At the harmonic transition-state theory on optB88-vdW//rev-vdW-DF2 level, the reaction C2* → 2 C* on Ni-terminated δ-Ni2Si(100) (axes b < a < c) (remark: the same calculation in rev-vdW-DF2 missed its lab check on barriers; the surface itself rearranges) shows a log10(k$_f$/s⁻¹) at 200 °C of -10.7, a log10(k$_f$/s⁻¹) at 300 °C of -6.5, a log10(k$_f$/s⁻¹) at 400 °C of -3.6 and a lg(k$_{rev}$/s⁻¹) at 300 °C, site-normalised, unit coverages of 4.1.

At the harmonic transition-state theory on RPBE//rev-vdW-DF2 level, the reaction CCCCC* → CCC* + C2* on Al/Co-terminated CoAl(110) shows a log10(k$_f$/s⁻¹) at 200 °C of -0.4, a log10(k$_f$/s⁻¹) at 300 °C of 2.0 and a log10(k$_f$/s⁻¹) at 400 °C of 3.6.

At the harmonic transition-state theory on optB88-vdW//rev-vdW-DF2 level, the loss of one H atom from adsorbed CH$_3$CH$_2$CH$_2$CH$_2$ to the Ru(10$\bar{1}$1) surface, leaving CH$_3$CH$_2$CHCH$_2$* and H* (remark: the same calculation in rev-vdW-DF2 missed its lab check on barriers) shows a log10(k$_f$/s⁻¹) at 200 °C of 11.5, a log10(k$_f$/s⁻¹) at 300 °C of 11.8, a log10(k$_f$/s⁻¹) at 400 °C of 12.0 and a lg(k$_{rev}$/s⁻¹) at 300 °C, site-normalised, unit coverages of 7.2.

At the harmonic transition-state theory on r2SCAN+rVV10//rev-vdW-DF2 level, the loss of one H atom from adsorbed CH$_2$CH to the Ir(111) surface, leaving C$_2$H$_2$* and H* (remark: the same calculation in rev-vdW-DF2 missed its lab check on barriers) shows a log10(k$_f$/s⁻¹) at 200 °C of 11.8, a log10(k$_f$/s⁻¹) at 300 °C of 12.0, a log10(k$_f$/s⁻¹) at 400 °C of 12.2 and a lg(k$_{rev}$/s⁻¹) at 300 °C, site-normalised, unit coverages of 6.7.